Computed values

Task: estimate the HISS result for substitutional C on an O site near the amorphous HfO$_{2}$/amorphous InGa$_{3}$Zn$_{2}$O$_{8}$ interface (depth in a-InGa$_{3}$Zn$_{2}$O$_{8}$ = 1.9 Å, relative to interface 1) (remark: one site in one model; a metastable level in HSE06; the glass itself may hold the carrier; includes a wider rearrangement of the stack; the same calculation in HSE06 missed its lab check).
Answer: (+3/+2) charge transition level above the VBM of amorphous InGa$_{3}$Zn$_{2}$O$_{8}$ 2.92 eV, (+1/0) charge transition level above the VBM of amorphous InGa$_{3}$Zn$_{2}$O$_{8}$ 3.08 eV and (-1/-2) charge transition level above the VBM of amorphous InGa$_{3}$Zn$_{2}$O$_{8}$ 3.66 eV